r2SCAN predicts that an H atom (neighbours Zn at 1.65 Å (which has 3 O), In at 2.02 Å (5 O); nearest O at 2.51 and 2.53 Å; H at 1.91 Å) with the most spin in its sphere at an O vacancy holding two H (charge +1; as two H on metals; the missing O was bonded to 3 In and 1 Zn; nearest metals Zn at 1.7 Å, In at 2.3 Å, In at 2.3 Å, In at 2.5 Å and Zn at 3.0 Å) in amorphous InGaZnO4 (remark: a learned potential made the glass; the structure isn't a minimum in HSE06; this form is never the stable one in HSE06) has an isotropic ¹H hyperfine coupling of 639 MHz, a principal ¹H hyperfine value (smallest in size) of 637 MHz, a principal ¹H hyperfine value (middle in size) of 638 MHz and a principal ¹H hyperfine value (largest in size) of 643 MHz.
r2SCAN gives Bᵢ diffusion in sinoite (Si₂N₂O) (path: the lowest for long-range travel within one plane, charge -1) (remark: a rival form or path lies close; not checked against measurements) a migration barrier at a hydrostatic volume change of -1.5% of 3.356 eV, a migration barrier at a hydrostatic volume change of +1.5% of 3.438 eV, a migration barrier at -2% biaxial strain in the (001) plane of 3.129 eV, a migration barrier at +2% biaxial strain in the (001) plane of 3.676 eV, a migration barrier at -1% strain under uniaxial stress along [100] of 3.366 eV and a migration barrier at +1% strain under uniaxial stress along [100] of 3.440 eV.
r²SCAN with HSE06 band edges predicts that Pt_Ti in rutile TiO₂ (dopant-favourable growth limit, (Δμ_Pt, Δμ_Ti) = (0, -7.76) eV with respect to the elements) (remark: not checked against measurements) has a formation energy with Fermi level at valence band top (charge +2) of -1.02 eV, a formation energy with Fermi level at valence band top (charge +1) of -0.39 eV, a formation energy with Fermi level at valence band top (charge 0) of 0.40 eV, a formation energy with Fermi level at valence band top (charge -1) of 3.11 eV, a formation energy with Fermi level at valence band top (charge -2) of 5.98 eV and a formation energy with Fermi level in mid gap of 0.40 eV.
ωB97M-V//ωB97X-D3(BJ) predicts that gaseous Zn(SMe) (name: (methanethiolato)zinc) (remark: not checked against measurements) has a vertical ionization energy of 7.82 eV, an adiabatic ionization energy of 7.76 eV, a vertical electron affinity of 1.46 eV, an adiabatic electron affinity of 1.68 eV and an anion vertical detachment energy of 1.95 eV.